Computed values

RPBE gives C3MoTa2 (P-3m1) (remark: doubtful: it includes the strain energy of another functional's geometry) a formation energy of -0.4 eV per atom.

PBE predicts that BrCuHgS (Pmma) (+3% biaxial strain in the (100) plane, other dimensions held) has a calculated smallest direct gap of 0.429 eV.

PBE+D3(BJ) gives MgO2Zn (Cm) (-3% biaxial strain in the (001) plane) a calculated band gap of 1.9 eV. Experiment gives Mg0.5Zn0.5O (alloy) a band gap of 4.5 eV (film, metastable solid solution).

PBEsol predicts that Hg3Mg3SSe5 (Cm) has a calculated band gap of 0.2 eV.

PET-OMAD-S (machine-learned potential) gives AsBrMg2 (R-3m) (+1% biaxial strain in the (10-10) plane, other dimensions held) an energy relative to the unstrained cell of 1.314 meV/atom and a mean in-plane stress, positive in tension of 0.925 GPa.

r2SCAN predicts that Ru3Cu2NiAl6 (Cmmm) has a volume of 13 Å³ per atom.

PBEsol predicts that InGaAsBi (Pmm2) has a volume of 30 Å³ per atom.

PBEsol predicts that GeSi3O8 (P3) has a volume of 16 Å³ per atom.

LDA gives B3Ga3N4P2 (P3m1) (at 4.5 GPa) a density of states within about 0.4 eV of the Fermi level of 0.263 states/eV per atom.

SevenNet-l3i5+D3(BJ) (machine-learned potential) predicts that MgHgZnTe3 (C2221) has a shear modulus (Hill average) of 13.50 GPa, a Young's modulus (Hill average) of 36.50 GPa, a highest zone-centre vibration of the computed cell of 260.8 cm⁻¹ and an energy relative to the Imm2 order of 0.388 meV/atom.

GFN1-xTB (tight binding) predicts that GeSi9 (Cm) (at 3 GPa) has a volume of 21 Å³ per atom.

PBE+D3(BJ) gives Ge2S3Se (P3m1) a volume of 20 Å³ per atom.